Simulation summary

## InHf₄C₂S in P-6m2, hexagonal
DFT-r2SCAN results
electron occupation of the 5d subshell per hafnium atom: 2.9
Hf 5d-band center vs. E_F (occupied states): -3.47 eV
electron occupation of the 5s subshell per indium atom: 1.1
In 5s-band center vs. E_F (occupied states): -5.46 eV
electron occupation of the 5p subshell per indium atom: 2.2
In 5p-band center vs. E_F (occupied states): -2.56 eV

## MgCsAsS₃ in P2₁/m, monoclinic
r2SCAN+rVV10 results
electron occupation of the 5p subshell per cesium atom: 6.0
occupied Cs 5p band center relative to the valence band maximum: -7.88 eV
electron occupation of the 4s subshell per arsenic atom: 1.9
occupied As 4s band center relative to the valence band maximum: -9.58 eV
electron occupation of the 4p subshell per arsenic atom: 2.6
electron occupation of the 3p subshell per sulfur atom: 4.9

## Sn₄Ir₂Ba in Pnma, orthorhombic
DFT-r2SCAN results
electron occupation of the 5p subshell per barium atom: 5.9
Ba 5p-band center vs. E_F (occupied states): -13.32 eV
electron occupation of the 5d subshell per iridium atom: 8.2
Ir 5d-band center vs. E_F (occupied states): -2.45 eV
electron occupation of the 5s subshell per tin atom: 1.5
Sn 5s-band center vs. E_F (occupied states): -7.32 eV

## IrCrTaTi in F-43m, cubic
DFT-r2SCAN results
electron occupation of the 5d subshell per iridium atom: 7.8
Ir 5d-band center vs. E_F (occupied states): -4.31 eV

## half-Heusler BiPdHo
DFT-r2SCAN results
electron occupation of the 6p subshell per bismuth atom: 3.7
Bi 6p-band center vs. E_F (occupied states): -3.31 eV

## C₁₅H₁₃NO₃ in P-1, triclinic
r2SCAN+rVV10 results
electron occupation of the 2p subshell per nitrogen atom: 3.7
occupied N 2p band center relative to the valence band maximum: -5.75 eV

## Y3P2Te in P-3m1
DFT-r2SCAN results
electron occupation of the 4d subshell per yttrium atom: 2.0
electron occupation of the 3p subshell per phosphorus atom: 4.0
P 3p-band center vs. E_F (occupied states): -3.19 eV
electron occupation of the 5s subshell per tellurium atom: 1.6
Te 5s-band center vs. E_F (occupied states): -12.32 eV
electron occupation of the 5p subshell per tellurium atom: 4.6

## Pt₂BaSbAs in P2₁/m, monoclinic
DFT-r2SCAN results
electron occupation of the 5p subshell per antimony atom: 3.7
Sb 5p-band center vs. E_F (occupied states): -3.66 eV
electron occupation of the 4s subshell per arsenic atom: 1.8
As 4s-band center vs. E_F (occupied states): -11.27 eV
electron occupation of the 4p subshell per arsenic atom: 3.7
As 4p-band center vs. E_F (occupied states): -3.78 eV

## Sr(NO₂)₂·H₂O in P2₁, monoclinic
DFT-r2SCAN results
electron occupation of the 2p subshell per nitrogen atom: 2.5
occupied N 2p band center relative to the valence band maximum: -6.05 eV
electron occupation of the 1s subshell per hydrogen atom: 0.4
occupied H 1s band center relative to the valence band maximum: -7.32 eV
electron occupation of the 2p subshell per oxygen atom: 4.6
occupied O 2p band center relative to the valence band maximum: -4.06 eV

## Sn₂RhTi₆ in P-62m, hexagonal
DFT-r2SCAN results
electron occupation of the 3d subshell per titanium atom: 2.9
Ti 3d-band center vs. E_F (occupied states): -1.38 eV
electron occupation of the 4d subshell per rhodium atom: 8.2
Rh 4d-band center vs. E_F (occupied states): -3.57 eV
electron occupation of the 5s subshell per tin atom: 1.4
Sn 5s-band center vs. E_F (occupied states): -8.06 eV

## GaCu₂Pd₆ in Fmmm, orthorhombic
DFT-r2SCAN results
electron occupation of the 4p subshell per gallium atom: 2.1
Ga 4p-band center vs. E_F (occupied states): -4.04 eV

## Cs₂IF in P4/nmm, tetragonal
r2SCAN+rVV10 results
electron occupation of the 5p subshell per cesium atom: 6.0
occupied Cs 5p band center relative to the valence band maximum: -6.35 eV
electron occupation of the 5p subshell per iodine atom: 5.7
occupied I 5p band center relative to the valence band maximum: -0.22 eV
electron occupation of the 2p subshell per fluorine atom: 5.9
occupied F 2p band center relative to the valence band maximum: -1.15 eV

## Sc2MnPt3Si4 in P-4m2
DFT-r2SCAN results
electron occupation of the 3p subshell per silicon atom: 3.1
Si 3p-band center vs. E_F (occupied states): -4.22 eV

## C₁₄H₁₃N₅OZn in P-1, triclinic
r2SCAN+rVV10 results
electron occupation of the 2p subshell per nitrogen atom: 3.4
occupied N 2p band center relative to the valence band maximum: -4.57 eV
electron occupation of the 1s subshell per hydrogen atom: 0.7
occupied H 1s band center relative to the valence band maximum: -6.02 eV

## NiMg₂O₃ in P-3m1, trigonal
r2SCAN+U results
electron occupation of the 3d subshell per nickel atom: 8.2
occupied Ni 3d band center relative to the valence band maximum: -2.61 eV
electron occupation of the 2p subshell per oxygen atom: 5.4
occupied O 2p band center relative to the valence band maximum: -2.72 eV

## Ba3Ru2IrO9 in R-3m
DFT-r2SCAN results
electron occupation of the 2p subshell per oxygen atom: 5.0
O 2p-band center vs. E_F (occupied states): -4.08 eV